C1 Hf1 (Fm-3m, cubic), migration of the In interstitial / DFT (r2SCAN) / Bader atomic charge of indium in the transition-state configuration: 0.62 e / magnetic moment of In at the transition state: 0 Bohr magnetons / relaxation volume at the saddle point: 29.9 Å³ / nearest indium-carbon distance at the transition state: 1.99 Å / nearest indium-hafnium distance at the transition state: 2.34 Å
gaseous SbCl2(NEt2), name: dichloro(diethylamido)antimony / B2GP-PLYP-D3(BJ)//ωB97X-D3(BJ) (remark: not checked against measurements; the ion is at best metastable) / adiabatic ionisation energy: 7.96 eV